DFT results

formula  space group  case  theory  r2SCAN+rVV10 work of adhesion W_ad with Pd(001) [J/m2]
barium orthotitanate  I4/mmm  partner: Pd(001)  r2SCAN+rVV10  1.09